Simulation summary

At the HSE06 level, a calcium atom occupying an aluminum lattice site in ordered AlSb0.5As0.5 (space group P-4m2) (an ordered alloy) shows a shortest Ca–As separation, defect charge +1 of 2.78 Å, a calcium displacement from the lattice site in the +1 charge state of 0.50 Å, a shortest Ca–As separation, defect charge 0 of 2.75 Å, a calcium displacement from the lattice site in the 0 charge state of 0.50 Å, a shortest Ca–As separation, defect charge -1 of 2.76 Å and a calcium displacement from the lattice site in the -1 charge state of 0.41 Å.